With BEEF-vdW on rescaled rev-vdW-DF2 geometries, we obtain for Pd substituting for one Al atom at a depth of 5.3 Å in Al-terminated Al3Ta(110) (remark: the same calculation in rev-vdW-DF2 missed its lab check on pure metals) a substitution energy (Pd taken from solid Pd, Al returned to solid Al) of -0.16 eV.
Calculations on Si in place of one Ni atom in the top plane of the ferromagnetic Ni(100) surface with RPBE on rescaled rev-vdW-DF2 geometries (remark: the same calculation in rev-vdW-DF2 missed its lab check on pure metals) yield a substitution energy (Si taken from solid Si, Ni returned to ferromagnetic solid Ni) of -1.65 eV and a segregation energy (from the like site 5.2 Å deep, negative if this site is favored) of -0.15 eV.
With rev-vdW-DF2, we obtain for a substitutional Ni impurity at a lattice site 4.6 Å beneath the (100) surface of Mo (remark: this method missed its lab check on pure metals; run without spin, though it may be magnetic) a substitution energy (Ni taken from ferromagnetic solid Ni, Mo returned to solid Mo) of 0.89 eV.
With BEEF-vdW on rescaled rev-vdW-DF2 geometries, we obtain for tin replacing one host atom in the outermost plane of the ruthenium (10-11) surface (remark: the same calculation in rev-vdW-DF2 missed its lab check on pure metals) a substitution energy (Sn taken from solid α-Sn, Ru returned to solid Ru) of -1.77 eV and a segregation energy (from the like site 4.4 Å deep, negative if this site is favored) of -2.45 eV.
With RPBE on rescaled rev-vdW-DF2 geometries, we obtain for Ir incorporated at one Si lattice site in the surface plane of CoSi(100) with mixed Co–Si termination (remark: the same calculation in rev-vdW-DF2 missed its lab check on pure metals; the clean slab may be magnetic) a substitution energy (Ir taken from solid Ir, Si returned to solid Si) of 1.85 eV.
With RPBE on r²SCAN geometries, we obtain for Ge on Ru's site in amorphous Ru70Ta30 (mean over sites) (remark: not checked against measurements; a learned potential made the glass) a substitution energy (against bulk Ge and bulk Ru) of -0.36 eV.
With PBEsol on r²SCAN geometries, we obtain for Ru-site In in amorphous Ru37Ta37N26 (mean over sites) (remark: not checked against measurements; a learned potential made the glass; only 2 sites gave a value) a substitution energy (against bulk In and bulk Ru) of 0.70 eV.
Calculations on Ni in place of one Si atom 5.4 Å below the Si-terminated C49-TiSi2(021) surface (axes a < c < b) with RPBE on rescaled rev-vdW-DF2 geometries (remark: the same calculation in rev-vdW-DF2 missed its lab check on pure metals; the real surface would probably be partly covered by its own adatoms; not fully relaxed) yield a substitution energy (Ni taken from ferromagnetic solid Ni, Si returned to solid Si) of 0.46 eV.
Calculations on Hf-site Ga in amorphous Hf41Si11N48 (mean over sites) with RPBE on r²SCAN geometries (remark: not checked against measurements; a learned potential made the glass) yield a substitution energy (against bulk Ga and bulk Hf) of 2.83 eV.
Calculations on a substitutional Zn impurity at a lattice site 3.6 Å beneath the (100) surface of Cu with rev-vdW-DF2 (remark: this method missed its lab check on pure metals) yield a substitution energy (Zn taken from solid Zn, Cu returned to solid Cu) of -0.24 eV and a segregation energy (from the like site 5.4 Å deep, negative if this site is favored) of 0.00 eV.
With r²SCAN+rVV10 on rescaled rev-vdW-DF2 geometries, we obtain for Ni/Si-terminated NiSi(010) with one Ni atom 5.0 Å below the surface replaced by Hf (axes b < a < c) (remark: the same calculation in rev-vdW-DF2 missed its lab check on pure metals) a substitution energy (Hf taken from solid Hf, Ni returned to ferromagnetic solid Ni) of 2.38 eV.
Calculations on Mo_Al in RuAl(110) (top surface layer, Al/Ru-terminated) with r²SCAN+rVV10 on rescaled rev-vdW-DF2 geometries (remark: the same calculation in rev-vdW-DF2 missed its lab check on pure metals; the slab may have a lower magnetic state) yield a substitution energy (Mo taken from solid Mo, Al returned to solid Al) of 1.13 eV and a segregation energy (from the like site 4.2 Å deep, negative if this site is favored) of 0.57 eV.